We ran r2SCAN+rVV10//rev-vdW-DF2 on the reaction Mo(acac)3(g) + 3/2 SiH(CH3)3(g) → Mo(s) + 3 CH3CHCHC(CH3)O(g) + 3/2 SiH2(CH3)2(g) + 3/2 CO2(g) (acac: acetylacetonate) (remark: this method missed its lab check, putting depositions too far uphill) and found that its electronic reaction energy is 4.23 eV, its reaction free energy with each gas at 1 bar (200 °C) is 1.12 eV, its reaction free energy with each gas at 1 bar (300 °C) is 0.53 eV and its reaction free energy with each gas at 1 bar (400 °C) is -0.06 eV.
When the reaction RuCp2(g) + 20 N2O(g) → Ru(s) + 10 CO2(g) + 5 H2(g) + 20 N2(g) is calculated with optB88-vdW//rev-vdW-DF2 (remark: this method missed its lab check, putting depositions too far uphill), the electronic reaction energy is -48.21 eV, the reaction free energy with each gas at 1 bar (200 °C) is -59.42 eV, the reaction free energy with each gas at 1 bar (300 °C) is -61.40 eV and the reaction free energy with each gas at 1 bar (400 °C) is -63.43 eV.